r²SCAN and r²SCAN+rVV10 run on Mo2Te6W [P3m1, No. 156] finished: static dielectric constant = 15.0
r2SCAN run on Ag2BeGeS4 [I-4, No. 82] finished: static dielectric constant = 9.1
r2SCAN run on In2Ga4O9 [P-3c1] finished: static dielectric constant = 14.6
r²SCAN+U+rVV10 and HSE06 run on cesium chromium trichloride (CsCrCl3) [C2/c, No. 15] finished: static dielectric constant = 6.4
r2SCAN run on strontium carbonate (SrCO3) [P2_1/m, No. 11] finished: static dielectric constant = 7.3 [measured: SrCO3 (strontianite, Pnma): static permittivity 8.85 (at 1 MHz)]
r²SCAN and r²SCAN+rVV10 run on SrLaAuTeSe2 [Cmcm] finished: static dielectric constant = 15.5
r²SCAN+U and HSE06 run on Y2MnCrO6 [P21/c] finished: static dielectric constant = 16.5
r2SCAN run on barium germanate (BaGeO3) [P-62m, No. 189] finished: static dielectric constant = 8.9